one-shot HSE06 on r2SCAN+rVV10 orbitals and geometries predicts that a free-standing (100) film of 6 cation layers cut from antipolar orthorhombic (Pbca) HfO2 (indexed on a 10.0 × 5.2 × 5.0 Å cell, with 3 H2O taken up on each face per 26 Å² cell) (remark: not checked against measurements; some molecules are loosely bound and turn easily; sensitive to the arrangement of H) has an IP − IP_bare (each from the bulk valence band edge and averaged over both faces) of -0.09 eV.
one-shot HSE06 on r2SCAN+rVV10 orbitals and geometries predicts that a freestanding ZrO2 membrane with (111) faces and 10 cation layers, derived from the polar oIII polymorph (Pca2_1) (polar along c, each face carrying 4 H2O per 46 Å² cell, with 1 H⁺ fewer on the positive face and 1 more on the negative face) (remark: not checked against measurements; some molecules are loosely bound and turn easily; sensitive to the arrangement of H) has an IP − IP_bare (each from the bulk valence band edge and averaged over both faces) of -1.58 eV.
one-shot HSE06 on r2SCAN+rVV10 orbitals and geometries gives a free-standing (111) film of 3 cation layers cut from polar orthorhombic (Pca21) Hf0.5Zr0.5O2 (polar axis c, Hf and Zr in alternate planes, with 4 × (O replaced by 2 F) on each face per 45 Å² cell) (remark: not checked against measurements; it may have no barrier to the lower form; only metastable) an IP − IP_bare (each from the bulk valence band edge and averaged over both faces) of 1.71 eV.